ZnIn$_2$ (space group Fm$\bar{3}$m) by PET-OMat-S (machine-learned potential) => longitudinal wave speed c$_L$ in a polycrystal 2.600 km/s, transverse sound velocity v$_t$ of the polycrystalline aggregate 0.961 km/s, Debye temperature from elastic constants 111.5 K
ordered Mg$_{0.5}$Zn$_{0.5}$O (space group P4/mmm), (001) in-plane biaxial strain of +2.4%, no out-of-plane cell relaxation by MS2 => m$_h$* (harmonic average over directions) 0.751 m_0, E(ε) − E(0) 11.91 meV atom⁻¹, mean in-plane stress (negative in compression) 7.566 GPa
ZnO (space group F-43m), +1.5% biaxial strain in the (001) plane by HSE06@PBE => computed band gap 2.4 eV; vs measured: unstrained ZnO (zinc blende, F-43m): band gap 3.27 eV
TiSi$_3$C$_4$ (space group P$\bar{4}$m2) by DFT-PBEsol => C$_{13}$ 139.1 GPa, C$_{33}$ 344.0 GPa, C$_{44}$ 74.59 GPa, VRH Poisson's ratio 0.301, longitudinal wave speed c$_L$ in a polycrystal 9.857 km/s, transverse sound velocity v$_t$ of the polycrystalline aggregate 5.263 km/s